| Formula | Symmetry | Case | Method | Result |
|---|---|---|---|---|
| In3P2As(100) surface | I-4m2 | 4.3-Å-thick slab | DFT (PBE) | average nearest-neighbour interatomic distance 2.535 Å; shortest interatomic contact 2.508 Å |
| Sr2Co2O5 | P4/mmm | Va_{Co}⁰ (14-fold site), 36-atom simulation cell | DFT (PBE) | total magnetization of the cell 20.12 μB; largest on-site spin moment 2.313 μB |